Calculations on MgRhCu2 [P4/mmm] with TM yield a density of states within about 0.2 eV of the Fermi energy of 0.545 states/eV per atom and a ⟨v_F⟩ of 4.518 10⁵ m/s.